Computed values

With r2SCAN meta-GGA, we obtain for AgRa2ReS4O2 (I4/mmm) a V/N of 22.3 Å^3/atom. With r2SCAN+D3(BJ)-ATM, we obtain for the (001) surface of Cd₂SiO₄ (Fddd) (t_film = 11.8 Å) an E_vac − E_CBM of 5.10 eV. Calculations on As substituting for S (next to 4 Bi) in SrBi2S4 (Cmcm) (1 in 16) with DFT-LDA yield a total magnetization of the cell of 0.997 μ_B. Calculations on a cadmium substitutional on palladium (CdPd) (site 4 of 4) in ZrMn₂Pd₉ (P4/mmm) (1 out of 18) with DFT (PBEsol) yield a DOS within ~0.4 eV of EF of 0.593 states/eV per atom, a spin polarization near the Fermi level of 21.74 %, a total magnetization of the cell of 16.59 μ_B and a highest spin moment of any atom of 3.901 μ_B. With DFT (PBEsol), we obtain for Ti₂Nb₂CN₃ (P4/mmm) a V/N of 10.1 Å^3/atom. Calculations on SnPtS2Se2 (C2/m) with rev-vdW-DF2 yield a heat of formation of -0.44 eV/atom. With LDA+U+SOC, we obtain for a (001) film of SrMgZn (roughly 8 angstroms thick, using the ordered phase's crystallographic axes, outermost strontium atoms replaced by calcium) (remark: doubtful) a workfunction of 2.73 eV. Calculations on ZrPtIn₂ (P4/mmm) with r2SCAN+SOC yield a DOS within ~0.4 eV of EF of 0.427 states/eV per atom. With sX-LDA, we obtain for the (110) surface of K₄AgCl₅ (I4) (t_film = 13.5 Å) (remark: doubtful: it includes the strain energy of another functional's geometry) a surface energy of 0.27 J m⁻². With vdW-DF-cx, we obtain for ZrGe (Cmcm) (remark: doubtful: it includes the strain energy of another functional's geometry) a heat of formation of -0.86 eV/atom. With r2SCAN meta-GGA, we obtain for Ag₈CuIn₃ (P3m1) a unit cell dimension a of 3.008 Å and a length of lattice vector c of 28.81 Å. With MACE-MPA-0 (machine-learned potential), we obtain for K₂CdGeSe₄ (I4̄2m) (remark: without LO-TO splitting) a highest optical phonon frequency at Γ of 245 cm⁻¹. Calculations on Ca3Zn2Ga (P4/mmm) with DFT (PBEsol) yield a heat of formation of -0.29 eV/atom. Calculations on YAuSi (P-6m2) with r2SCAN meta-GGA yield a unit cell dimension a of 4.218 Å, a length of lattice vector c of 4.046 Å, a crystallographic density Dx of 8.363 g/cc, an average nearest-neighbor distance ⟨dNN⟩ of 2.679 Å and a min. internuclear distance of 2.435 Å. Calculations on Mn8Al7As (Fd-3m) (far pair) with HSE06 hybrid DFT (remark: doubtful: it includes the strain energy of another functional's geometry) yield a pair association energy (negative favors association) of -0.155 eV. Calculations on the (100) surface of Fe₂CoPdNi₂ (C2/m) (t_film = 3.8 Å) with DFT (PBEsol) yield a workfunction of 4.25 eV. Calculations on Ag₂Cu₃ (Fmmm) with DFT (PBEsol) yield a DOS within ~0.4 eV of EF of 0.277 states/eV per atom. Calculations on CuAg₃Pb₂Te₆ (P1) with PET-MAD-S 1.6 (machine-learned potential) yield a K0 of 40 GPa. With PET-OMAD-S (machine-learned potential), we obtain for Mo₃IrPtAl₃ (P3) a V/N of 14.8 Å^3/atom. Calculations on a neutral missing zirconium atom (VZr) (site 5 of 5) in HfZr₅NbN₇ (R3m) (42-atom supercell, elemental reference states) with r2SCAN meta-GGA (remark: doubtful) yield a defect formation enthalpy ΔHf of 2.68 eV. Calculations on a manganese substitutional on titanium (MnTi) in NiAs-type TiSe (1 out of 18) with DFT (PBEsol) (remark: doubtful: it relaxed to a cell whose proportions differ from the given one's by over 8%) yield a DOS within ~0.4 eV of EF of 0.641 states/eV per atom, a spin polarization near the Fermi level of 0.73 %, a total magnetization of the cell of 3.043 μ_B and a highest spin moment of any atom of 3.404 μ_B. With GAM, we obtain for the (001) surface of CoAg₂Cu₂ (I4/mmm) (t_film = 9.0 Å) a workfunction of 4.21 eV. With r2SCAN meta-GGA, we obtain for InAl₅As₃Sb₃ (P3m1) a unit cell dimension a of 4.246 Å and a length of lattice vector c of 20.81 Å. Calculations on Bi₂Sb₄Se₃Te₆ (Cm) with PET-MAD-S 1.6+D3(BJ) (machine-learned potential) yield a modulus of rigidity (Hill average) of 18.42 GPa, an E_VRH of 46.15 GPa and a ν_VRH of 0.253. With DFT (PBEsol), we obtain for Th₄PNAs₂O₂ (Pm) (remark: doubtful) an average high-frequency dielectric constant of 11.93 and a zero-frequency electronic refractive index (directional average) of 3.454. Calculations on Se substituting for S in BaCuAsS4 (I-4) (6.25% Se) with DFT (PBEsol) yield a calculated maximum bandgap in the neighbourhood of the Fermi energy of 0.924 eV and a calculated energy of the lowest unoccupied state relative to the highest occupied state of 0.924 eV. Calculations on Cs₂BaCd₂S₄ (C2/m) with PET-OMAD-S (machine-learned potential) yield a V/N of 31.0 Å^3/atom. Calculations on Ta substituting for Nb (site 3 of 3) in Nb3Si5C8 (P3m1) (16.7% Ta) with HSE12 yield a DOS within ~0.4 eV of EF of 0.211 states/eV per atom. With optB88-vdW, we obtain for the (100) surface of Hf₂Nb₃C₂N₃ (C2/m) (t_film = 18.4 Å) a DOS within ~0.2 eV of EF of 0.442 states/eV per atom. With r2SCAN meta-GGA, we obtain for LiTlHgTe₂ (C2/m) (remark: doubtful) a direction-averaged hole mass mh (harmonic mean) of 0.893 m0. Calculations on Ba₃Sc₂ZrO₉ (P3̄m1) with HSE06 hybrid DFT yield a K0 of 137 GPa. With MACE-MPA-0 (machine-learned potential), we obtain for the (010) surface of RbInP (C2/m) (t_film = 4.2 Å) a surface energy of 0.35 J m⁻².